Calculations on Ba3CaZn4Ge4 (space group C2/m) with PET-OMat-S (machine-learned potential) yield an incompressibility of 41 GPa.
Calculations on Ni3PdZn4As4 (space group P-43m) with hybrid DFT (HSE06) yield an incompressibility of 115 GPa.
Calculations on Pd₃InC (space group Pm3̄m) with hybrid DFT (HSE06) yield an incompressibility of 183 GPa.
Calculations on Be₃Mg₂CdSe₆ (space group C2) with PET-MAD-S 1.6 (machine-learned potential) yield an incompressibility of 59 GPa.
With MACE-MPA-0 (machine-learned potential), we obtain for Sc₄SnO₈ (space group C2/m) an incompressibility of 118 GPa.
With DFT (r2SCAN), we obtain for rock salt KBr an incompressibility of 16 GPa. When it is measured, the bulk modulus is 15.02 GPa (cubic).
With HSEsol, we obtain for Ta₂AuMg (space group P4/mmm) an incompressibility of 146 GPa.
Calculations on Lu₂ScS₄ (space group Cm) with DFT (PBEsol) yield an incompressibility of 66 GPa.